CO<sub>6</sub>SiSr<sub>2</sub> in R32, (0001)-plane biaxial strain: +3%
functional: PBE
volume: 16 A^3/atom

HfN<sub>2</sub>OTi<sub>2</sub> in I4mm, (001)-plane biaxial strain: -1.5%
functional: LDA
volume: 10 A^3/atom